| Crystal | Symmetry | Case | Method | Bulk modulus B [GPa] |
|---|---|---|---|---|
| RuZrSrBaO₆ | Pmmm, orthorhombic | - | MACE-MPA-0 (machine-learned potential) | 158 |
| ordered In₀.₃₇₅Al₀.₆₂₅P | Cm, monoclinic | - | GFN1-xTB (tight binding) | 69 |
| Pb₅SnSi₂ | P3m1, trigonal | - | PET-OMat-S (machine-learned potential) | 33 |
| MnFe4Co3 | Cmm2 | - | MACE-MPA-0 (machine-learned potential) | 172 |
| AlBNP | P3m1, trigonal | using the AlBNAs cell parameters | r²SCAN | 128 |
| CuPdCoFe₃ | Amm2, orthorhombic | - | EAM (force field) | 139 |
| InSc₆YN₈ | Pmm2, orthorhombic | - | MACE-MPA-0 (machine-learned potential) | 179 |
| BaGeSi₃O₉ | P6̄c2, hexagonal | - | rigid-ion Morse (force field) | 119 |
| PdNi | P4mm, tetragonal | - | MEAM (force field) | 188 |
| Al₂Cu₃Co₃ | Fmmm, orthorhombic | - | EAM (force field) | 85 |
| SnCuO₂ | I4mm, tetragonal | - | LDA | 101 |
| ScBN2 | P4/mmm | - | PET-OMAD-S (machine-learned potential) | 233 |